First-principles data

We ran r2SCAN on dilute-limit Na incorporation in B2 FeTi and found that its heat of solution of Na on Ti's site is 3.83 eV, its heat of solution of Na on Ti's site at saturation is 3.83 eV, its change of volume by one atom of Na on Ti's site is 2.0 Å³ and its binding energy of Na on Ti's site with a vacancy is 0.09 eV.